AgAuS2 (C2/m, #12), under uniaxial strain of +2% in the [100] direction, other dimensions fixed by r2SCAN+D3(BJ) => density of states within about 0.2 eV of the Fermi level 0.088 states/eV per atom, energy relative to the unstrained cell 1.223 meV/atom, uniaxial stress, positive in tension 0.942 GPa
Sc4Au3In (R-3m, #166), biaxially strained by +2% in the (10-10) plane, cell otherwise fixed by r2SCAN meta-GGA (remark: without LO-TO splitting) => highest zone-center phonon frequency 210 cm-1
Au3Al (P-6m2) by WC => volume 16.9 Å³/atom
Cu2STe (P-4m2, #115), (100) plane strained biaxially by +2.4% by r2SCAN-L => density of states within about 0.2 eV of the Fermi level 0.699 states/eV per atom, mean Fermi velocity 4.230 10⁵ m/s, energy relative to the unstrained cell 6.686 meV/atom, mean in-plane stress, positive in tension 1.925 GPa
LiCaAs (P63/mmc, #194) by GW (G0W0 from HSE06) => computed smallest direct gap 2.712 eV
NaIn3 (I4/mmm, #139) by AM05 => formation energy -0.08 eV/atom
TlGa3O4Cl4 (Fmm2, #42) by HSE06+D3(BJ) => formation energy -1.42 eV/atom
Ga4AlP2N2Sb (Imm2, #44) by HSE06 hybrid DFT => formation energy -0.29 eV/atom